Within Boltzmann equation in PET-MAD, on a structure that the potential relaxed and DFT didn't, TaV3P4O20 [P2/c] (temperature: 300) is found to have a MLIP-BTE ⟨κ<sub>lat</sub>⟩ at 300 K of 6.15 W m⁻¹ K⁻¹, a MLIP-BTE lattice thermal conductivity κ<sub>L</sub> in the best-conducting direction at 300 K of 8.00 W m⁻¹ K⁻¹, a lattice thermal conductivity along the least conductive direction at 300 K (BTE, machine-learned potential) of 2.88 W m⁻¹ K⁻¹, a MLIP-based Boltzmann-transport lattice thermal conductivity anisotropy (highest/lowest direction) at 300 K of 2.78, an isotropic average of κ<sub>l</sub> at 300 K in the absence of isotopic disorder (MLFF-based Boltzmann transport calculation) of 6.16 W m⁻¹ K⁻¹ and a mode-averaged relative phonon linewidth ⟨Γ/ω⟩ (MLFF + BTE, 300 K) of 1.23 %.
As<sub>2</sub>Hg [Pna2<sub>1</sub>, orthorhombic] (temperature: 300) was studied in Boltzmann equation in PET-MAD, on a structure that the potential relaxed and DFT didn't, where its MLIP-BTE ⟨κ<sub>lat</sub>⟩ at 300 K equals 0.82 W m⁻¹ K⁻¹, its isotropic average of κ<sub>l</sub> at 300 K in the absence of isotopic disorder (MLFF-based Boltzmann transport calculation) equals 0.82 W m⁻¹ K⁻¹, its mode-averaged relative phonon linewidth ⟨Γ/ω⟩ (MLFF + BTE, 300 K) equals 4.71 %, its off-diagonal fraction κ<sub>OD</sub>/κ<sub>L</sub> at 300 K (phonon Boltzmann transport, MLFF) equals 8.51 %, its 4-phonon scattering normalised by total scattering for heat-transporting modes at 300 K (phonon Boltzmann equation, MLFF) equals 13.6 % and its cutoff MFP giving half of the total lattice thermal conductivity at 300 K by the BTE with a machine-learned force field equals 71.2 nm.
Within Boltzmann equation in PET-MAD, on a structure that the potential relaxed and DFT didn't, Cu<sub>3</sub>Po<sub>4</sub>Ta [Fmm2, orthorhombic] (temperature: 300) is found to have a MLIP-BTE ⟨κ<sub>lat</sub>⟩ at 300 K of 1.33 W m⁻¹ K⁻¹, a MLIP-BTE lattice thermal conductivity κ<sub>L</sub> in the best-conducting direction at 300 K of 1.65 W m⁻¹ K⁻¹, a lattice thermal conductivity along the least conductive direction at 300 K (BTE, machine-learned potential) of 1.02 W m⁻¹ K⁻¹, a MLIP-based Boltzmann-transport lattice thermal conductivity anisotropy (highest/lowest direction) at 300 K of 1.61, an isotropic average of κ<sub>l</sub> at 300 K in the absence of isotopic disorder (MLFF-based Boltzmann transport calculation) of 1.33 W m⁻¹ K⁻¹ and a mode-averaged relative phonon linewidth ⟨Γ/ω⟩ (MLFF + BTE, 300 K) of 2.06 %.
LuNaO<sub>2</sub> [R-3m, rhombohedral] (temperature: 300) was studied in Boltzmann equation in PET-MAD, on a structure that the potential relaxed and DFT didn't, where its MLIP-BTE ⟨κ<sub>lat</sub>⟩ at 300 K equals 9.23 W m⁻¹ K⁻¹, its MLIP-BTE lattice thermal conductivity κ<sub>L</sub> in the best-conducting direction at 300 K equals 11.75 W m⁻¹ K⁻¹, its lattice thermal conductivity along the least conductive direction at 300 K (BTE, machine-learned potential) equals 4.19 W m⁻¹ K⁻¹, its MLIP-based Boltzmann-transport lattice thermal conductivity anisotropy (highest/lowest direction) at 300 K equals 2.80, its isotropic average of κ<sub>l</sub> at 300 K in the absence of isotopic disorder (MLFF-based Boltzmann transport calculation) equals 9.23 W m⁻¹ K⁻¹ and its mode-averaged relative phonon linewidth ⟨Γ/ω⟩ (MLFF + BTE, 300 K) equals 2.64 %.